Simulation summary

compound; symmetry; theory; remark; result; expt.
Ag2TeBr6; R-3; r2SCAN+D4; -; E_form -0.4 eV/atom; -
Sr4SiI4; P21/m; HSE06; -; calculated bandgap 1.0 eV; -
Mg2Si; Cmc21; PBE; -; net spin moment 0.0 Bohr magnetons per atom; -
Cu3MgCoO6; C2; r2SCAN; -; calculated direct band gap 0.33 eV; -
LuBO3; Cm; HSE06; -; calculated bandgap 7.2 eV; -
RbCo2O4; I-4; HSE06; -; E_form -1.2 eV/atom; -
ScHfWReC4; P3m1; r2SCAN; -; net spin moment 0.0 Bohr magnetons per atom; -
calcite-type FeBO3; -; a study of an altermagnet's splitting in HSE06 (with r2SCAN+rVV10's k-mesh correction); from a coarse k-mesh; average altermagnetic splitting ⟨ΔE⟩ from HSE06 0.060 eV; -
Ba3Al4Ge2; P-62m; r2SCAN; -; average volume per atom 30 Å³/atom; -
cubic CsPbF3; Pm-3m; AFQMC on cohesion (with the RPA's size correction); -; "auxiliary-field QMC cohesive energy E_coh 4.00 eV/atom; fraction of the cohesive energy due to electron correlation 37 %"; -
GdBO2F2; Cmcm; PBE; -; E_form -3.1 eV/atom; -
K3Na2Se4I; R-3m; HSE06, on r2SCAN+rVV10's cells; -; dE_g/dP (HSE06) 3.1 meV per GPa; -
Mg2HgSb2; P3m1; r2SCAN+rVV10; -; "shear modulus 12 GPa; E-modulus 33 GPa"; -
ordered TlIn0.5Ga0.5Se2; I-42m; HSE06; -; calculated direct band gap 1.04 eV; -
Mg2ZnGa; Fm-3m; r2SCAN; -; net spin moment 0.0 Bohr magnetons per atom; -
K2Mn4S5; C2/m; r2SCAN; -; "calculated density 2.72 g cm⁻³; energy above the convex hull of competing phases 34 meV per atom; energy of cohesion 3.91 eV/atom"; -
BaNiS2; P4/nmm; r2SCAN; -; "calculated density 4.82 g cm⁻³; energy of cohesion 4.58 eV/atom; density of states at the Fermi level 0.299 per eV per atom"; density 4.93 g/cm³ (tetragonal, single crystal, from cell volume, X-ray)
Ca2Ir2Ge; Immm; PBE; -; net spin moment 0.0 Bohr magnetons per atom; -
KPd2Tl; P63/mmc; r2SCAN; -; average volume per atom 28 Å³/atom; -
LiFeSi2O6; C2/c; r2SCAN+U; -; net spin moment 0.0 Bohr magnetons per atom; -
Be2C; Fm-3m; PBE; -; "shear modulus 230 GPa; E-modulus 501 GPa"; Young's modulus 314.4 GPa (CaF2 type)
Pd6Se; P4/mmm; PBE; -; "calculated density 10.44 g cm⁻³; energy above the convex hull of competing phases 18 meV per atom; energy of cohesion 3.65 eV/atom; density of states at the Fermi level 0.65 per eV per atom"; -
Rb2AgInBr6; I4/m; G0W0 with the Wannier-Mott model (from r2SCAN); -; lowest direct excitonic transition energy from G₀W₀ and the Bethe–Salpeter equation 2.08 eV; -
Bi2GaAlO6; R3; r2SCAN+rVV10; -; net spin moment 0.0 Bohr magnetons per atom; -